Computed values

| formula | case | theory | remark | E_B(C 1s) (adsorbate-free surface E_vac = 0, calibrated to one experimental line) [eV] |
|---|---|---|---|---|
| α-cristobalite SiO2 (101) with silanol number α_OH = 4.9 nm⁻² (single silanols) | C atom (in CH3Cl2HfO; bonded to 3 H and O) of the adsorbed product of the step O-HfCl3* + MeOH → O-HfCl2(OMe)* + HCl (earlier: HfCl4 binds at O-H and loses Cl as HCl), coverage 0.61 per nm² | HSE06 ΔSCF on r²SCAN+rVV10 geometries | its lab check passed, but had no case like this; the product may have lower forms | 292.02 |